Cu substituting on the Si site at the (211) twin interface in C11b-type MoSi₂, Si-site substitution at the site of greatest compression, GB area per solute 0.85 nm² by r2SCAN (remark: not checked against measurements; the solute relaxes over 1 Å off that site) -> energy change on moving the solute from a substitutional site in bulk MoSi₂ to the segregation site -0.87 eV